First-principles data

Compound, Symmetry, Case, Theory, Remark, Result
triclinic BaBi2F12, #2, -, DSH, -, calculated electronic gap between occupied and empty levels 8.018 eV
scheelite HfGeO4, -, "ruthenium atom occupying a hafnium lattice site, 25% Ru doping", PBEsol, -, calculated electronic gap between occupied and empty levels 0.099 eV
orthorhombic Sr2SnO4, #64, "iron atom occupying a tin lattice site, 1 of 4 replaced", r2SCAN+rVV10, -, calculated electronic gap between occupied and empty levels 0.538 eV
trigonal Ba3NiGe2O8, #164, "aluminum atom occupying a germanium lattice site, 1 of 4 replaced", PBEsol, -, calculated electronic gap between occupied and empty levels 0.000 eV
In7P2As2Sb3, Cm, "Bi substituting for As (site 2 of 2), 1 in 6", HSEsol, -, calculated electronic gap between occupied and empty levels 0.113 eV
hexagonal delafossite ScCuO2, -, "rhenium atom occupying a scandium lattice site, 12.5% Re doping", HSE06, -, calculated electronic gap between occupied and empty levels 1.460 eV; net spin magnetization integrated over the cell 2 Bohr magnetons; largest atomic spin magnetic moment 1.812 Bohr magnetons
hexagonal W3MoSe4Te4, #187, "neutral selenium vacancy (next to 3 Mo), 48-atom supercell", RS-DDH, "doubtful: the moment doesn't fit the electron count, so bands are partly filled on this k-mesh", calculated electronic gap between occupied and empty levels 0.000 eV; net spin magnetization integrated over the cell 1 Bohr magnetons; largest atomic spin magnetic moment 0.268 Bohr magnetons
orthorhombic ScAgZrSe4, #74, "tellurium atom occupying a selenium lattice site (next to 1 Ag, 2 Sc and 1 Zr), 1 of 32 replaced", optB86b-vdW, -, calculated electronic gap between occupied and empty levels 0.181 eV
Sr3Cu2Zn2Sb4, P-3m1, "Cd substituting for Cu, 1 in 8", HSE06, -, calculated electronic gap between occupied and empty levels 0.000 eV
zinc-blende HgSe, F-43m, "Co substituting for Hg, 3.7% Co", PBEsol, "doubtful: the moment doesn't fit the electron count, so bands are partly filled on this k-mesh", calculated electronic gap between occupied and empty levels 0.000 eV
trigonal InGa3Se2S2, #164, "neutral indium vacancy, 48-atom supercell", HSE06+D3(BJ), -, calculated electronic gap between occupied and empty levels 0.000 eV
trigonal Ga9NAs8, #157, "neutral arsenic vacancy (site 1 of 3), 36-atom supercell", HSE06, "doubtful: a missing or small moment may come from starting with too little spin, or none", calculated electronic gap between occupied and empty levels 0.000 eV